Calculated properties

We ran LAK on r2SCAN geometries on a Zn atom (bonded to 5 O; 3.00 Å from the defect) at interstitial H (charge -1; as H on metal; nearest metals In at 1.8 Å, In at 2.0 Å, Ga at 2.7 Å, Zn at 2.7 Å and Zn at 3.0 Å) in amorphous InGaZnO4 (a-InGaZnO4) (remark: such values missed their lab check; a learned potential made the glass; usually not the lowest form at this charge; includes a lasting rearrangement of the glass) and found that its ⁶⁷Zn NMR quadrupolar coupling parameter C_Q is 30.3 MHz.
When Ni3Sb (Pmmn) (cell chosen so that a < b) is calculated with DFT (PBEsol) (remark: not checked against measurements), the total Fermi surface area, summed over both spins is 35.1 Å⁻², the v_F (Fermi-surface average) is 4.25 ×10⁵ m/s and the Fermi-level DOS per atom is 0.732 states/(eV atom).